DFT results

Compound & Symmetry & Case & Functional & Result \\
\hline
Mn2Se2S & C2/m & transition: Curie & r2SCAN linear response & Weiss temperature from linear-response exchange parameters 609 K; spin-wave bandwidth (linear response) 126 meV; magnon stiffness (linear response) 340 meV Å² \\
Cs3CoF6 & I4/m & - & r2SCAN+U & theoretical Eg^dir 2.60 eV \\
K3RuO5 & P63mc & - & r2SCAN & density 2.97 g/cm³; cohesive energy Ec 3.89 eV atom⁻¹ \\
BeB2O4 & Cc & - & r2SCAN & volume per atom 7.1 Å³/atom \\
Ti3Fe3CoAl & R3m & - & r2SCAN & density 6.68 g/cm³; E_hull (compound itself excluded from the hull) 9 meV/atom; cohesive energy Ec 4.89 eV atom⁻¹ \\
Cs5Nb2S4Br9 & Immm & - & PBE & E_form -1.36 eV atom⁻¹ \\
RbRa2Ta3O10 & Amm2 & - & HSE06 & theoretical Eg^dir 3.84 eV; theoretical Eg^SOC 3.38 eV; density 8.64 g/cm³; E_hull (compound itself excluded from the hull) 37 meV/atom \\
PtSe & P4_2/mmc & - & r2SCAN with spin-orbit coupling & energy gap from the r2SCAN meta-GGA with spin-orbit interaction 0.30 eV \\